Computed values

GGA-PBEsol gives orthorhombic Ti2NbWCo8 (space group Pmm2) (under biaxial strain of +1% in the (010) plane) an electronic density of states near the Fermi level (within about 0.4 eV) of 1.501 states/eV per atom, a spin polarization around the Fermi energy of -9.59 %, a maximum site-projected spin moment of 0.396 μB and an average of the two in-plane principal stresses (tension taken as positive) of 4.490 GPa.

PW91 predicts that orthorhombic Co3NiSi8 (space group Pmmm) (+2% uniaxial deformation along [001]) has an electronic density of states near the Fermi level (within about 0.4 eV) of 0.278 states/eV per atom.